Simulation summary

## ordered InSe₀.₅S₀.₅ [P3m1], 2D sheet, 3-layer
r²SCAN+D3(BJ) results
remark: doubtful
IP: 6.03 eV